Simulation summary

Calculations on cubic TiRbFrCl6 in F-43m, no. 216 (keeping the FrCsTiCl6 lattice) with DFT-r2SCAN (remark: without LO-TO splitting) yield a highest optical phonon frequency at Γ of 322 cm⁻¹.

In the lab, unstrained MnS2 (pyrite, Pa-3) shows an ordered moment of 5 μB (for Mn). Calculations on rhombohedral MnS2 in R-3m, no. 166 (+2.4% (0001) biaxial strain) with DFT-r2SCAN yield a largest on-site spin moment of 3.204 μ_B.

Calculations on AgSO4 in P-1 with revTPSS yield a calculated band gap E_g of 0.00 eV.

With DFT-r2SCAN, we obtain for TaRuAs in F-43m (remark: without LO-TO splitting) a highest optical phonon frequency at Γ of 244 cm⁻¹.